Simulation summary

the gas-phase reaction AlH2(iBu) → AlH2 + iBu / a collision-limit estimate on PBE0-D3(BJ) (remark: not checked against measurements) / maximum possible log10 k∞ at 200 °C, k∞ in s⁻¹ -15.2 / maximum possible log10 k∞ at 300 °C, k∞ in s⁻¹ -9.3 / maximum possible log10 k∞ at 400 °C, k∞ in s⁻¹ -5.1
gas-phase reaction GeH2Et2 → GeHEt2 + H / a collision-limit estimate on PBE0-D3(BJ) (remark: not checked against measurements) / maximum possible log10 k∞ at 200 °C, k∞ in s⁻¹ -20.6 / maximum possible log10 k∞ at 300 °C, k∞ in s⁻¹ -14.0 / maximum possible log10 k∞ at 400 °C, k∞ in s⁻¹ -9.4
the gas-phase reaction Se(iPr)Cl → SeCl + iPr / a collision-limit estimate on CCSD(T)//PBE0-D3(BJ) (remark: not checked against measurements) / maximum possible log10 k∞ at 200 °C, k∞ in s⁻¹ -9.4 / maximum possible log10 k∞ at 300 °C, k∞ in s⁻¹ -4.4 / maximum possible log10 k∞ at 400 °C, k∞ in s⁻¹ -1.0
gas-phase reaction NbF4(NiPr2) → NbF4 + NiPr2 / a collision-limit estimate on PBE0-D3(BJ) (remark: not checked against measurements) / maximum possible log10 k∞ at 200 °C, k∞ in s⁻¹ -12.1 / maximum possible log10 k∞ at 300 °C, k∞ in s⁻¹ -6.5 / maximum possible log10 k∞ at 400 °C, k∞ in s⁻¹ -2.5
gas-phase reaction [Zr(vinyl)4]2 → 2 Zr(vinyl)4 / a collision-limit estimate on r²SCAN-D4//PBE0-D3(BJ) (remark: not checked against measurements; at the collision or kT/h limit) / maximum possible log10 k∞ at 200 °C, k∞ in s⁻¹ 13.0
gas-phase reaction GeMe3(iBu) → GeMe3 + iBu / a collision-limit estimate on ωB97M(2)//PBE0-D3(BJ) (remark: not checked against measurements) / maximum possible log10 k∞ at 200 °C, k∞ in s⁻¹ -16.6 / maximum possible log10 k∞ at 300 °C, k∞ in s⁻¹ -10.2 / maximum possible log10 k∞ at 400 °C, k∞ in s⁻¹ -5.7
gas-phase reaction HfCp2(OiPr)2 → HfCp2(OiPr) + OiPr / a collision-limit estimate on ωB97M(2)//PBE0-D3(BJ) (remark: not checked against measurements) / maximum possible log10 k∞ at 200 °C, k∞ in s⁻¹ -27.3 / maximum possible log10 k∞ at 300 °C, k∞ in s⁻¹ -19.0 / maximum possible log10 k∞ at 400 °C, k∞ in s⁻¹ -13.1
gas-phase reaction TaEtF4 → TaEtF3 + F / a collision-limit estimate on ωB97M(2)//PBE0-D3(BJ) (remark: not checked against measurements) / maximum possible log10 k∞ at 200 °C, k∞ in s⁻¹ -47.6 / maximum possible log10 k∞ at 300 °C, k∞ in s⁻¹ -36.3 / maximum possible log10 k∞ at 400 °C, k∞ in s⁻¹ -28.3
gas-phase reaction Si2Cl6 → SiCl3 + SiCl3 / a collision-limit estimate on PBE0-D3(BJ) (remark: not checked against measurements) / maximum possible log10 k∞ at 200 °C, k∞ in s⁻¹ -14.2 / maximum possible log10 k∞ at 300 °C, k∞ in s⁻¹ -8.2 / maximum possible log10 k∞ at 400 °C, k∞ in s⁻¹ -4.0
gas-phase reaction ZrMe(NMe2)3 → Zr(NMe2)3 + Me / a collision-limit estimate on r²SCAN-D4//PBE0-D3(BJ) (remark: not checked against measurements) / maximum possible log10 k∞ at 200 °C, k∞ in s⁻¹ -13.4 / maximum possible log10 k∞ at 300 °C, k∞ in s⁻¹ -7.9 / maximum possible log10 k∞ at 400 °C, k∞ in s⁻¹ -4.1
gas-phase reaction BCl2(acac) → BCl2 + acac, acac: acetylacetonato / a collision-limit estimate on ωB97M(2)//PBE0-D3(BJ) (remark: not checked against measurements) / maximum possible log10 k∞ at 200 °C, k∞ in s⁻¹ -41.3 / maximum possible log10 k∞ at 300 °C, k∞ in s⁻¹ -30.4 / maximum possible log10 k∞ at 400 °C, k∞ in s⁻¹ -22.8
the gas-phase reaction LaCp3(NCMe) → LaCp3 + MeCN, NCMe: acetonitrile / a collision-limit estimate on ωB97M(2)//PBE0-D3(BJ) (remark: not checked against measurements) / maximum possible log10 k∞ at 200 °C, k∞ in s⁻¹ 9.3 / maximum possible log10 k∞ at 300 °C, k∞ in s⁻¹ 10.7 / maximum possible log10 k∞ at 400 °C, k∞ in s⁻¹ 11.6